Calculated properties

Q: What does PET-MAD-S 1.6 (machine-learned potential) give for AlIn2F9 (space group P-3m1)?
A: The E<sub>f</sub> is -3.15 eV per atom.

Task: estimate the DFT-PBEsol result for tantalum-site niobium (Nb<sub>Ta</sub>) (site 2 of 4) in Al1 C2 Ta2 Ti1 (space group P3m1, trigonal) (Nb doping level: 8.33%).
Answer: a-axis lattice constant 3.085 angstrom, lattice constant c 18.71 angstrom, doped-site bond distance d<sub>avg</sub>, averaged over the 3 nearest neighbours 2.147 angstrom and relative change in mean atomic volume 0.044 %

Q: What does DFT-PBEsol give for a (11-20)-oriented surface of Al3 Cu1 Ni1 (space group P3m1, trigonal) (d<sub>slab</sub> = 8.1 Å)?
A: The WF is 4.70 eV.

Q: What does DFT (LDA) give for a (010)-oriented surface of marcasite FeTe<sub>2</sub> (d<sub>slab</sub> = 18.8 Å) (remark: doubtful: it includes the strain energy of another functional's geometry)?
A: The surface energy σ is 1.17 J m-2.

Task: estimate the DFT-PBEsol result for a neutral As vacancy (site 2 of 2) in NbMoAs2 (space group P-3m1) (32-atom cell, from the pure elements).
Answer: E<sub>f</sub> 3.38 eV

Task: estimate the PET-OMAD-S (machine-learned potential) result for a (11-20)-oriented surface of Cl2 Li1 Na1 (space group R-3m, rhombohedral) (d<sub>slab</sub> = 11.3 Å).
Answer: surface energy σ 0.32 J m-2

Task: estimate the LAK result for Bi1 Na6 O8 Sb1 (space group P2, monoclinic).
Answer: conduction-band effective mass 0.47 m0

Q: What does DFT-PBE give for aluminum-site zinc (Zn<sub>Al</sub>) (3-fold site) in Al2 N1 P1 (space group P3m1, trigonal) (substitution level 1/18)?
A: The energy of substitution is 0.90 eV.